Computed values

compound & space group & case & functional & density of states within about 0.2 eV of the Fermi level [states/eV per atom] \\
\hline
In2CO & P3m1 & (11-20) surface, 5.6 Å film & PBE & 0.349 \\
MoPBr & R3m & sheet, 2 layers & PBE & 0.516 \\
CuNi (11$\bar{2}$0) & P$\bar{6}$m2 & film thickness 7.4 Å & PBEsol & 0.990 \\
TiZrN (100) & Cmmm & film thickness 3.5 Å & PBEsol & 0.756 \\